DFT results

Formula  Symmetry  Case  Theory  Remark  Hole effective mass (harmonic mean over directions) [m₀]  E(ε) − E(0) [meV/atom]  Uniaxial stress (+ tensile, − compressive) [GPa]
LiH₄PCO₃  P2₁/c, No. 14  +1.2% axial strain in the [010] direction  rVV10  doubtful: the cell may not be fully relaxed  3.837  0.271  0.202